DFT results

KBiZr2O6 (No. 123)
functional: DFT-PBEsol
effective mass of electrons: 0.43 m_0